Calculated properties

rutile IrO2 by PBE -> density of states within about 0.4 eV of the Fermi level 0.497 states/eV per atom, Drude plasma energy (mean over directions) 3.765 eV, Drude plasma energy (in the basal plane) 4.066 eV, Drude plasma energy (along c) 3.079 eV, resistivity times mean free path, ρλ (mean over directions) 12.15 10⁻¹⁶ Ω m², resistivity times mean free path, ρλ (in the basal plane) 10.86 10⁻¹⁶ Ω m²
Ru2CoSn intermetallic in Fm-3m, no. 225 by rSCAN -> density of states within about 0.4 eV of the Fermi level 0.830 states/eV per atom, spin polarisation near the Fermi level -55.22 %, largest spin moment on one atom 2.332 μB
RuTiZrSr3O9 in P3m1, no. 156 by r2SCAN -> density of states within about 0.4 eV of the Fermi level 0.165 states/eV per atom, spin polarisation near the Fermi level -99.29 %, shear modulus (Hill average) 95.41 GPa, Young's modulus (Hill average) 243.5 GPa, highest zone-centre vibration of the computed cell 840.6 cm⁻¹, largest spin moment on one atom 1.122 μB
bct Sn in I4/mmm by r2SCAN (remark: doubtful: the k-mesh, or the interpolation on it, may be too coarse) -> density of states within about 0.4 eV of the Fermi level 0.629 states/eV per atom
TiWSi4 (titanium tungsten silicide) in F222, no. 22, neutral Si vacancy (VSi) (next to 5 Si, 3 Ti and 2 W), supercell size: 36 atoms by PBEsol -> density of states within about 0.4 eV of the Fermi level 0.335 states/eV per atom
ordered Sn0.5Ge0.5Te in Pmn21, no. 31, substitutional Bi on the Sn site (BiSn), 25% Bi doping by r2SCAN -> density of states within about 0.4 eV of the Fermi level 0.199 states/eV per atom
ZrTaC2 in P4/mmm by RPBE (remark: doubtful) -> density of states within about 0.4 eV of the Fermi level 0.282 states/eV per atom
Heusler InAg2Li, substitutional Lu on the Ag site (LuAg), 1/16 substitution by vdW-DF-C09 -> density of states within about 0.4 eV of the Fermi level 0.337 states/eV per atom
TiTaAl2 intermetallic in Pmmm, no. 47, neutral Al antisite on the Ta site (AlTa), supercell size: 32 atoms by PBEsol -> density of states within about 0.4 eV of the Fermi level 0.609 states/eV per atom
YAl2Ge2 (yttrium aluminum germanide) in P-3m1, no. 164, substitutional Sb on the Ge site (SbGe), 1/12 substitution by r2SCAN -> density of states within about 0.4 eV of the Fermi level 0.310 states/eV per atom
VSSe in P63mc, As substituting for S, 1 in 8 by LDA -> density of states within about 0.4 eV of the Fermi level 0.656 states/eV per atom, largest spin moment on one atom 0.000 μB
TiTaNbC3 (titanium tantalum niobium carbide) in P3m1, no. 156, substitutional P on the C site (PC) (next to 3 Ta and 3 Ti), 16.7% P doping by PW91 -> density of states within about 0.4 eV of the Fermi level 0.381 states/eV per atom
CuAl7 intermetallic in C2/m, no. 12, neutral Cu antisite on the Al site (CuAl) (site 2 of 4), supercell size: 32 atoms by PBEsol -> density of states within about 0.4 eV of the Fermi level 0.378 states/eV per atom
Hf2TiVN4 (hafnium titanium vanadium nitride) in P2/m, no. 10, substitutional Bi on the vanadium site (Bi_V), 1/4 substitution by PBE (remark: doubtful) -> density of states within about 0.4 eV of the Fermi level 0.376 states/eV per atom, net spin moment of the cell 1.501 μB, largest spin moment on one atom 1.525 μB
GaAl7 in Cmmm, neutral Ga vacancy, 32-atom cell by PBE -> density of states within about 0.4 eV of the Fermi level 0.400 states/eV per atom
TiMoS2Se2 in P-6m2 by r2SCAN+D3(BJ) (remark: doubtful) -> density of states within about 0.4 eV of the Fermi level 0.338 states/eV per atom
ordered Sn0.25Si0.75 in R-3m, no. 166, substitutional In on the Sn site (InSn), 1/8 substitution by r2SCAN -> density of states within about 0.4 eV of the Fermi level 0.079 states/eV per atom
SnPtSe4 in P-3m1, neutral Sn-on-Se antisite (next to 3 Pt), 24-atom cell by rev-vdW-DF2 -> density of states within about 0.4 eV of the Fermi level 0.296 states/eV per atom
IrRhAl2 intermetallic in P4/mmm, no. 123, neutral Al vacancy (VAl), supercell size: 32 atoms by PBEsol -> density of states within about 0.4 eV of the Fermi level 0.167 states/eV per atom
W3Mo4 intermetallic in R3m, no. 160, substitutional Ta on the W site (TaW) (next to 4 Mo and 4 W), 1/12 substitution by PBEsol -> density of states within about 0.4 eV of the Fermi level 0.538 states/eV per atom
Zn3Sn intermetallic in Pmmn, no. 59, substitutional Ga on the Zn site (GaZn) (next to 3 Sn and 7 Zn), 16.7% Ga doping by r2SCAN (remark: doubtful: the cells may differ in a second way, such as a distortion that only some of them made, so their differences needn't come from the stated change) -> density of states within about 0.4 eV of the Fermi level 0.342 states/eV per atom
MoWGe2Si2 in P4mm, no. 99, substitutional Ga on the Ge site (GaGe) (next to 1 Mo, 5 Si and 4 W), 25% Ga doping by PBE -> density of states within about 0.4 eV of the Fermi level 0.250 states/eV per atom
ordered Hf0.2Ti0.8N in R-3m, no. 166, substitutional S on the N site (SN) (site 3 of 3), 20% S doping by PBEsol -> density of states within about 0.4 eV of the Fermi level 0.496 states/eV per atom
rutile OsO2, substitutional H on the O site (HO), 1/16 substitution by PBEsol -> density of states within about 0.4 eV of the Fermi level 0.567 states/eV per atom